Simulation summary

With DD-r2SCAN, we obtain for Pb_Si in low quartz (silicon dioxide) (net spin moment: 0 μB for charge 0, 1 μB for charge -1) (remark: other motions may carry the capture; one vibration describes it poorly; such barriers missed their lab check, and real ones can be far lower) a Marcus barrier height for electron trapping at the defect with charge 0 of 0.86 eV.

Calculations on the reaction SiH3* → SiH2* + H* (decomposition of an adsorbed fragment; the group's H moves to a surface Si atom that is three or more bonds from its site, and its Si atom bonds to a surface Si atom that is bonded to its site) at the two atoms of one dimer (Si-SiH3 and Si-H) on otherwise adsorbate-free Si(001) 2×1 surface with one Ge atom in the subsurface directly under the adsorption site (surface supercell of 2.36 nm²) with r2SCAN+rVV10 (remark: not checked against measurements; a bare dimer is flat rather than buckled in some state) yield an energy of reaction to the product, lowest-energy site found of -0.96 eV.

With RPBE//r2SCAN+rVV10, we obtain for the etch step (*Si)2(*SiF)Si• + ClF3(g) → (*Si)2(*SiF)SiF + ClF2(g) (the dangling bond taking F from ClF3) on Si(100)(2×1)-F, one F atop each dimer atom (cell area 1.18 nm²) (remark: not checked against measurements; other bonds change too) a reaction energy to the adsorbed products, referenced to the separated reactants, excluding desorption of -4.97 eV.

With r2SCAN+rVV10//rev-vdW-DF2, we obtain for atomic H adsorbed on Al/Rh-terminated RhAl(110) (remark: the same calculation in rev-vdW-DF2 missed its lab check) a formation energy with H2(g) as the reference state of -0.60 eV.

Calculations on a free pair of neutral oxygen and xenon atoms (lowest-energy state found, with respect to the isolated atoms) with scalar-relativistic ωB97M-V (remark: not checked against measurements) yield an interaction potential at an internuclear distance of 0.2 Å of 7905.9 eV, an interaction potential at an internuclear distance of 0.25 Å of 4874.2 eV, an interaction potential at an internuclear distance of 0.3 Å of 3218.4 eV, an interaction potential at an internuclear distance of 0.35 Å of 2244.1 eV, an interaction potential at an internuclear distance of 0.4 Å of 1613.9 eV and an interaction potential at an internuclear distance of 0.45 Å of 1175.0 eV.

Calculations on a Cl atom (in Cl4Ta; bonded to Ta, and to Ti of the surface; Cl-Ta 2.43 Å, Cl-surface Ti 2.43 Å; one of 2 alike) of reacted TaCl5 (split into Cl4Ta (on Si and Ti) and Cl (on Ti)) on bare C54-TiSi2(001) (coverage 0.64 per nm²) with RPBE ΔSCF on r2SCAN+rVV10 geometries (remark: not checked against measurements; the thin slab distorts; the surface is metastable, as it has a lower form; other products may be lower) yield a ΔEB(Cl 2p3/2) vs. the mean for inequivalent Ta-bound Cl in TaCl5(g) after adding the work function Φ of the adsorbate-free surface of -2.83 eV.

With ωB97X-D3(BJ), we obtain for gaseous [(LiBr)2]⁻ (doublet, rearranged, anion of: lithium bromide dimer) a lowest Hirshfeld spin population among the bromine atoms of 0.00 and a maximum Hirshfeld spin population on a single Br atom of 0.03.

Calculations on As_i in tausonite (strontium titanium oxide) with r2SCAN with HSE06 band edges (remark: a lower state may be missing; an unsure finite-size correction; the host's gap is unsure) yield a (3+/5+) thermodynamic transition level above the valence band edge of 1.60 eV and a (3+/5+) thermodynamic transition level below the conduction band edge of 1.73 eV.

With a collision-limit estimate on CCSD(T)//PBE0-D3(BJ), we obtain for the gas-phase reaction VI4 → VI3 + I (remark: not checked against measurements; the program warned about an electronic state) a log10(k∞,max/s⁻¹) at 200 °C of -3.7, a log10(k∞,max/s⁻¹) at 300 °C of 0.0 and a log10(k∞,max/s⁻¹) at 400 °C of 2.6.

Calculations on gaseous Zr(NEtMe)2⁺ (doublet, rearranged, cation of: bis(ethylmethylamido)zirconium) with ωB97X-D3(BJ) yield a shortest d(Zr–N) of 1.974 Å.

Calculations on the reaction O-H* + HfCl4 → O-HfCl3* + HCl at a full inhibitor layer of bis(dimethylamino)dimethylsilane (bound by SiMe2(NMe2)2 + H* → SiC4H12N* + C2H7N; 2.0 per nm²) on β-Si3N4(0001) with surface group densities of 6.0 nm⁻² (OH) and 6.0 nm⁻² (NH) (1.50 nm² supercell, gas pressure 10 Pa) with transition-state theory on optB88-vdW//r2SCAN+rVV10 (remark: not checked against measurements; the slab has a lower form; with estimated vibrations) yield an Arrhenius activation energy for reaction from the adsorbed state (250 °C) of 1.44 eV, a log10 of the first-order rate constant for reaction of the adsorbed species, in s⁻¹, at 250 °C of -0.8, a log10 of the reverse rate constant in s⁻¹ at 250 °C of 10.4 and a log10 of the reaction probability per impingement at T = 250 °C of -10.7.

Calculations on D022 Ni3Ta (I4/mmm) with r2SCAN + Boltzmann transport with electron-phonon scattering (remark: this method missed its lab check) yield an electrical resistivity due to phonon scattering at 295 K, current along a of 8.71 μΩ-cm, a c-axis phonon-limited resistivity at 295 K of 11.5 μΩ-cm, a phonon-limited electrical resistivity at 295 K from the direction-averaged conductivity of 9.48 μΩ-cm and an electron mean free path λ at 295 K, from the ρλ product and the phonon-limited resistivity of 14.0 nm.

With rev-vdW-DF2, we obtain for cyclo[C(CHCH)CHCHCHCHCH]* + O* → cyclo[C(CHC)CHCHCHCHCH]* + OH* on Mo(111) a C-H bond length in the transition state (breaking bond) of 1.46 Å, a H-O separation at the saddle point for the nascent bond of 1.23 Å, a transition-state imaginary-mode wavenumber with immobile slab atoms, sign dropped of 1371 cm-1, a net Bader charge of the adsorbate at the transition state of -2.60 e and a ΔZPE‡ (forward) of -0.11 eV.

With r2SCAN-D4//PBE0-D3(BJ), we obtain for the gas-phase reaction ZnBr2 + H2O → ZnBr(OH) + HBr (remark: not checked against measurements) a reaction enthalpy change, ΔH_rxn (298 K) of 98.5 kJ/mol.

Calculations on (benzene)(1,3-cyclohexadiene)ruthenium adsorbed on hydroxylated monoclinic ZrO2(-111), with 4.5 bridging OH per nm² (coverage 0.75 per nm², intact) with RPBE-D3//r2SCAN+rVV10 (remark: not checked against measurements) yield an adsorption energy E_ads (negative = exothermic) of -0.95 eV.

With ωB97M-V/SMD//B3LYP-D4 with 12 explicit outer waters, we obtain for the reaction [FeCl2(H2O)4]⁺ ⇌ [FeCl2(OH)(H2O)2] + H2O + H⁺ in aqueous solution (remark: this method missed its lab check; the method's mean absolute error on like measurements is 1.6 log units) an acid dissociation exponent at 25 °C of 2.9 and a standard molar Gibbs energy of reaction at 25 °C of 16.7 kJ/mol.

With r2SCAN + transition-state theory with r2SCAN vibrations, we obtain for Si_Pd–V_Pd defect complex in palladium monosilicide (Pnma) (remark: this method missed its lab check on diffusion in compounds; a lower path may exist) a log₁₀ of the defect's own diffusivity parallel to b (cm²/s, not multiplied by defect concentration) at 300 °C of -14.6.

With r2SCAN+rVV10, we obtain for the reaction S-H* + SiMe3(NMe2) → S-SiMe3* + HNMe2 (first ligand exchange) on zinc-blende ZnS(110), with one H2S for each top Zn, a third of them split into SH and H (surface supercell of 1.22 nm²) (remark: the reference surface relaxed to a lower form) a bond distance of the new Si-S bond in the product state of 2.26 Å.

Calculations on Rh adatom on a free-standing 1T-PtS2 monolayer with a nearest-neighbour S divacancy across the layer, one vacancy in the top and one in the bottom face (at the energy maximum along the penetration reaction coordinate) with r2SCAN+rVV10 yield a distance of the atom from the monolayer mid-plane of 0.87 Å, a Bader charge of Rh of 0.25 e, a Hirshfeld-partitioned spin magnetization on Rh of 0.56 μB, a total spin moment M_tot of 1 μB, a r_min(Rh–S) of 2.27 Å and a r_min(Rh–Pt) of 2.52 Å.

With optB88-vdW//rev-vdW-DF2, we obtain for the H-transfer step from adsorbed CHNH2 to the Cu(111) surface, CHNH2* → CHNH* + H* (remark: not checked against measurements) a reaction energy for separately adsorbed reactants and products of 0.12 eV.

With transition-state theory with Eckart tunneling on CCSD(T)//ωB97X-D3(BJ), we obtain for the gas-phase reaction between MoOCl4 and BCl3 yielding the addition product Mo(BCl2O)Cl5 (remark: not checked against measurements; may be far slower at low pressure; its basis overbinds saddles with such heavy atoms, so the barrier is probably too low) a log10 k_HPL at 100 °C (k in cm³/molecule/s) of -23.3, a log10 k_HPL at 200 °C (k in cm³/molecule/s) of -21.7, a log10 k_HPL at 300 °C (k in cm³/molecule/s) of -20.6 and a log10 k_HPL at 400 °C (k in cm³/molecule/s) of -19.8.

Calculations on Ga_Li in ferroelectric lithium tantalate (growth conditions chosen to minimise the dopant's formation energy, chemical potentials of 0 eV (Ga) and -2.09 eV (Li) referenced to the elements) with r2SCAN with HSE06 band edges (remark: not checked against measurements) yield an energy of formation for net charge +2 with the electron chemical potential at the VBM of -7.37 eV, an energy of formation for net charge 0 with the electron chemical potential at the VBM of 2.69 eV and a defect formation energy with EF halfway between the VBM and CBM of -1.93 eV.

With DFT-HSE06, we obtain for a threefold-coordinated Si atom with one dangling bond and three Si neighbours, near the interface between HfSiO4 and Si(001) (0.7 Å below the upper HfSiO4/Si(001) interface (interface 1), in the Si) (remark: one site in one model; this method missed its lab check) a Fermi contact coupling of 29Si at the atom carrying the most spin, charge state 0 of -287.6 MHz.

Calculations on the Σ19 (532)[-111] symmetric tilt grain boundary in fcc Ir with LAK + Landauer transport (remark: the same calculation in r2SCAN missed its lab check) yield an AR of 0.681 fΩ m², a ⟨R⟩, average electron reflection probability of 57.2 % and a Landauer–Büttiker conductance per unit area of 0.8410 ×10¹⁵ S/m².